r²SCAN-D4//ωB97X-D3(BJ) predicts that the formation of the H$_{2}$O⁺/AlH$_{3}$⁻ ion pair in electron collisions with free AlH$_{3}$(OH$_{2}$) molecules (remark: not checked against measurements) has an E$_{th}$ (thermochemical, 0 K) of 12.60 eV.
B2GP-PLYP-D3(BJ)//ωB97X-D3(BJ) predicts that the formation of the CO⁺/Fe(CO)$_{3}$(NH$_{3}$)⁻ ion pair in electron collisions with free Fe(CO)$_{4}$(NH$_{3}$) molecules (remark: not checked against measurements; the double hybrid and the other functionals disagree) has an E$_{th}$ (thermochemical, 0 K) of 16.77 eV.
PBE0-D3(BJ)//ωB97X-D3(BJ) predicts that the gas-phase dissociative ionization e⁻ + AuMe(CNMe) → AuMe + CNMe⁺ + 2 e⁻ (CNMe: methyl isocyanide) (remark: not checked against measurements) has an E$_{th}$ (thermochemical, 0 K) of 13.12 eV.
CCSD(T)//ωB97X-D3(BJ) gives the reaction Ru(CO)$_{2}$(NH$_{3}$)(g) + e⁻ → Ru(CO)$_{2}$⁻(g) + NH$_{3}$(g) (remark: not checked against measurements) an E$_{th}$ (thermochemical, 0 K) of 0.16 eV.